Simulation summary

a free-standing (110) film of 12 cation layers cut from polar orthorhombic (Pca21) HfO2, polar axis c, bare by r²SCAN+rVV10 (remark: not checked against measurements; the k-mesh can miss a band edge) → ionisation energy (mean of both faces) 5.85 eV, electron affinity (mean of both faces) 1.60 eV, calculated band gap (counting any surface states) 4.25 eV
free-standing (101) slab of polar orthorhombic (Pca21) ZrO2 with 8 cation layers, polarization along c, NH3 adsorbed on both sides, 3 per side per 37 Å² surface cell by one-shot HSE06 on r²SCAN+rVV10 orbitals and geometries (remark: not checked against measurements; it may have no barrier to the lower form; sensitive to the arrangement of H; only metastable; the k-mesh can miss a band edge) → ionisation energy (polarization's positive face) 4.06 eV, ionisation energy (polarization's negative face) 5.92 eV, electron affinity (polarization's positive face) 0.71 eV, electron affinity (polarization's negative face) 2.58 eV, calculated band gap (counting any surface states) 3.35 eV
free-standing (011) slab of polar orthorhombic (Pca21) Hf0.5Zr0.5O2 with 8 cation layers, polar axis c, Hf and Zr in alternate planes, at +1.5% biaxial strain, with 1 × (OH⁻ added on the positive face and H⁺ added on the negative face) per 39 Å² cell by HSE06 on r²SCAN+rVV10 geometries (remark: this method missed its lab check; sensitive to the arrangement of H; the k-mesh can miss a band edge) → ionisation energy (from the bulk band edge, polarization's positive face) 8.21 eV, ionisation energy (from the bulk band edge, polarization's negative face) 6.58 eV